- Na₄CaPd₁₅ intermetallic (#123), H in an interstitial position: BEEF-vdW (remark: in a cell of 40 atoms) binding energy of one added H atom 0.27 eV, volume that one added H atom takes up 1.6 Å³
- lutetium indium zirconium nitride Lu₁₅In₄ZrN₂₀ (#160), H in an interstitial position: r2SCAN binding energy of one added H atom -1.18 eV, volume that one added H atom takes up 4.2 Å³, change of the cell's net moment with one H atom added 0.00 μB
- TiV5C6 (C2/m), interstitial H: r2SCAN binding energy of one added H atom -1.56 eV, volume that one added H atom takes up 3.7 Å³, change of the cell's net moment with one H atom added 0.00 μB
- rhenium triboride (#166), H in an interstitial position: r2SCAN binding energy of one added H atom -0.64 eV, volume that one added H atom takes up 4.5 Å³, change of the cell's net moment with one H atom added 0.00 μB
- Th₆Pt₄Sn₃ intermetallic (#140), H in an interstitial position: r2SCAN binding energy of one added H atom 0.97 eV, volume that one added H atom takes up 0.5 Å³, change of the cell's net moment with one H atom added 0.00 μB